triclinic CuO$_8$P$_2$Zn$_2$ (P-1, No. 2) by r2SCAN -> net spin moment 0.08 μ_B/atom
Zr5NbFe3Zn3 (Cmm2) by r2SCAN -> net spin moment 0.15 μ_B/atom